DFT results

* LiC (Immm), Mg(Li) center, site fraction 1/16: PET-OMAD-S+D3(BJ) (machine-learned potential) ΔE_sub -0.5 eV
* Co4GeSi3 (R3), As(Ge) center, site fraction 1/4: PET-OMat-S (machine-learned potential) ΔE_sub 0.5 eV
* CdGa2GeN4 (I-4), Hg(Cd) center, doped at 1 in 4, biaxially strained by +1.5% in the (001) plane: AM05 (remark: doubtful: it includes the strain energy of another functional's geometry) ΔE_sub 0.6 eV
* IrO2 (P42/mnm), Fe substituting for Ir, 1 in 8: BLYP (remark: doubtful: it includes the strain energy of another functional's geometry) ΔE_sub -1.2 eV